Relaxed structures from a DFT study of atomic N adsorbed on bare zinc-blende ZnS(110)

They can include metastable forms and reference structures, such as a clean host or a free molecule. Learned potentials proposed many of the starting structures, and made any amorphous part.

A slab (NS30Zn30, net moment 1 μB), relaxed in r2SCAN+rVV10 with the first 24 atoms held:
61
Lattice="11.3905 0 0 0 10.7391 0 0 0 25" pbc="T T F"
S 1.899 3.935 5
S 5.695 3.935 5.001
S 9.492 3.935 5
S 1.899 9.304 5
S 5.695 9.304 5.001
S 9.492 9.304 5
Zn 0 5.002 5.55
Zn 3.797 5.002 5.551
Zn 7.594 5.002 5.551
Zn 0 10.371 5.551
Zn 3.797 10.371 5.551
Zn 7.594 10.371 5.551
S 0 1.351 7.039
S 3.797 1.351 7.039
S 7.594 1.351 7.039
Zn 1.899 2.704 6.959
Zn 5.695 2.704 6.959
Zn 9.492 2.704 6.959
S 0 6.721 7.039
S 3.797 6.72 7.039
S 7.594 6.72 7.039
Zn 1.899 8.074 6.959
Zn 5.695 8.073 6.959
Zn 9.492 8.074 6.959
Zn 3.81 0.011 8.948
Zn 7.568 0.009 8.945
S 1.901 3.991 8.947
S 5.699 4.017 8.907
S 9.501 4.005 8.926
Zn 0.013 5.365 8.93
Zn 3.796 5.37 8.926
Zn 7.601 5.36 8.932
S 1.903 9.383 8.926
S 9.478 9.385 8.923
Zn 11.389 10.726 8.919
S 5.692 9.354 8.954
S 11.378 1.326 10.811
S 3.833 1.378 10.837
S 3.767 6.72 10.815
S 7.612 6.697 10.831
S 11.386 6.721 10.825
S 7.581 1.372 10.851
Zn 1.888 2.658 10.913
Zn 9.495 2.7 10.875
Zn 5.747 2.79 10.916
Zn 5.696 8.035 10.942
Zn 1.893 8.09 10.896
Zn 9.484 8.083 10.878
Zn 3.577 4.926 12.191
N 5.295 4.051 12.319
Zn 11.382 4.996 12.289
Zn 3.8 10.38 12.298
Zn 7.585 10.364 12.31
Zn 11.386 10.36 12.31
Zn 7.851 5.242 12.572
S 1.8 3.851 12.91
S 9.545 3.857 12.872
S 1.901 9.312 12.858
S 5.69 9.302 12.872
S 9.484 9.292 12.853
S 5.898 4.877 13.619

A slab (NS30Zn30, net moment 3 μB), relaxed in r2SCAN+rVV10 with the first 24 atoms held:
61
Lattice="11.3905 0 0 0 10.7391 0 0 0 25" pbc="T T F"
S 1.899 3.935 5
S 5.695 3.935 5.001
S 9.492 3.935 5
S 1.899 9.304 5
S 5.695 9.304 5.001
S 9.492 9.304 5
Zn 0 5.002 5.55
Zn 3.797 5.002 5.551
Zn 7.594 5.002 5.551
Zn 0 10.371 5.551
Zn 3.797 10.371 5.551
Zn 7.594 10.371 5.551
S 0 1.351 7.039
S 3.797 1.351 7.039
S 7.594 1.351 7.039
Zn 1.899 2.704 6.959
Zn 5.695 2.704 6.959
Zn 9.492 2.704 6.959
S 0 6.721 7.039
S 3.797 6.72 7.039
S 7.594 6.72 7.039
Zn 1.899 8.074 6.959
Zn 5.695 8.073 6.959
Zn 9.492 8.074 6.959
Zn 0.004 0 8.936
Zn 3.794 0.003 8.94
S 1.893 4.007 8.926
S 5.693 4.038 8.901
S 9.493 4.004 8.938
Zn 0.001 5.376 8.943
Zn 7.608 5.379 8.925
S 1.899 9.374 8.933
S 5.691 9.371 8.937
S 9.501 9.356 8.939
Zn 7.603 10.71 8.916
Zn 3.769 5.386 8.962
S 7.617 1.334 10.801
S 0.041 1.362 10.821
S 3.808 1.377 10.838
Zn 5.718 2.666 10.75
S 7.557 6.722 10.831
Zn 9.524 2.675 10.895
Zn 1.934 2.781 10.931
S 3.785 6.683 10.856
S 11.384 6.701 10.854
Zn 1.918 8.056 10.896
Zn 5.624 8.071 10.916
Zn 9.491 8.057 10.92
Zn 7.647 4.945 12.193
Zn 11.386 4.968 12.345
Zn 0.005 10.378 12.3
Zn 3.796 10.381 12.318
Zn 7.587 10.368 12.306
N 6.009 3.837 12.406
S 1.892 3.932 12.905
S 9.474 3.888 12.878
S 1.9 9.306 12.851
S 5.692 9.315 12.869
S 9.493 9.315 12.857
Zn 3.55 5.575 12.971
S 5.67 3.137 13.768
